With PBE+D3(BJ), we obtain for trigonal TaWS₂Se₂ [P3m1] (-1.6% biaxial strain in the (0001) plane) a calculated band-gap energy of 0.00 eV.

With HSE06@PBE, we obtain for tetragonal BaPbSn₂O₆ [P4/mmm] a calculated band-gap energy of 2.82 eV.

Calculations on cubic PtPdSi [F4̄3m] with r²SCAN+rVV10 yield a calculated band-gap energy of 0.00 eV.

Calculations on triclinic WMoTeSe₃ [P1] (+2% uniaxial strain along [001]) with GLLB-SC yield a calculated band-gap energy of 1.20 eV.

With HSE06@PBE, we obtain for monoclinic Ge₃Si₅ [Cm] a calculated band-gap energy of 0.89 eV.

With PBE0, we obtain for rhombohedral SrAl₂ZrO₆ [R32] a calculated band-gap energy of 5.89 eV.

As measured, ZnS (F-43m) has a band gap of 3.7 eV (zincblende, 300 K). Calculations on zinc-blende ZnS [F-43m] with DFT-PBE yield a calculated band-gap energy of 2.02 eV.

Calculations on PdPt3Se3Te [Pm] with DFT-HSE06 yield a calculated band-gap energy of 0.34 eV.

With GLLB-SC, we obtain for Ga6P5As [P-4m2] (-1% uniaxial strain along [100]) a calculated band-gap energy of 2.26 eV.

Calculations on monoclinic La₅Si₅I₃ [C2/m] (-3% biaxial strain in the (001) plane) with DFT-r2SCAN yield a calculated band-gap energy of 0.00 eV.

Calculations on 2H-barium manganese trioxide [P6₃/mmc] with rSCAN (remark: not the ground state) yield a calculated band-gap energy of 1.05 eV.

With DFT-PBEsol, we obtain for monoclinic In₃Ga₃N₄As₂ [Cm] (+3% biaxial strain in the (001) plane) a calculated band-gap energy of 0.00 eV.

With DFT-PBE, we obtain for a sheet of Sn2PtSSe5 a calculated band-gap energy of 1.01 eV.

Calculations on a two-dimensional structure of ZrSnS₄ with DFT-HSE06 yield a calculated band-gap energy of 1.17 eV.

In experiments on unstrained RbCl (Fm-3m), the band gap is 8.3 eV. With HSE06@PBE, we obtain for B2 rubidium chloride (-2.4% biaxial strain in the (110) plane) a calculated band-gap energy of 6.52 eV.

Calculations on cubic Mg₄TiSiO₈ [F4̄3m] with PBE0 yield a calculated band-gap energy of 7.26 eV.